crystal	theory	largest spin moment on one atom [μB]
perovskite VScO3	PBEsol	1.506